r2SCAN+D4 run on B₁₆PoSe₁₅ (Cm, monoclinic) finished: mass per unit volume = 4.83 g/cm3, energy relative to the most stable decomposition products = 53 meV/atom
r2SCAN run on MgPt₅Si (P4/mmm, tetragonal) finished: mass per unit volume = 15.86 g/cm3, energy relative to the most stable decomposition products = 11 meV/atom, atomisation energy per atom = 5.66 eV atom⁻¹, total DOS at the Fermi energy = 0.60 per eV per atom
r2SCAN+rVV10 run on Hg2CdTe2S (Cmc21) finished: mass per unit volume = 7.09 g/cm3, energy relative to the most stable decomposition products = 57 meV/atom, atomisation energy per atom = 2.11 eV atom⁻¹
r2SCAN+U run on Sc₂V₂O₇ (C2/m, monoclinic) finished: mass per unit volume = 3.60 g/cm3, energy relative to the most stable decomposition products = 17 meV/atom